* AlTiO3 (Pnma): r²SCAN+U net magnetic moment μ 0.00 μB per atom
* SrGaSbO (P6_3mc): DFT-r2SCAN net magnetic moment μ 0.00 μB per atom
* BiPdSe (P213): DFT-r2SCAN net magnetic moment μ 0.00 μB per atom
* ScZrN2 (P4/mmm): DFT-r2SCAN net magnetic moment μ 0.00 μB per atom
* Dy3GaO6 (Cmc2_1): DFT-r2SCAN (remark: 4f moments left out) net magnetic moment μ 0.00 μB per atom
* SnClF (Pnma): r²SCAN+rVV10 net magnetic moment μ 0.00 μB per atom
* HgGaBSe4 (I-4): r²SCAN+rVV10 net magnetic moment μ 0.00 μB per atom
* Hf2NbTe2 (I4/mmm): vdW-DF3-opt2 net magnetic moment μ 0.00 μB per atom
* TbNiCuSi6 (Cmcm): DFT-r2SCAN (remark: 4f moments left out) net magnetic moment μ 0.00 μB per atom
* CaB3C3 (P-62m): DFT-PBEsol net magnetic moment μ 0.00 μB per atom
* YThCCl2 (P3m1): r²SCAN+rVV10 net magnetic moment μ 0.00 μB per atom
* AgSc3S4 (Pm-3m): DFT-PBEsol net magnetic moment μ 0.00 μB per atom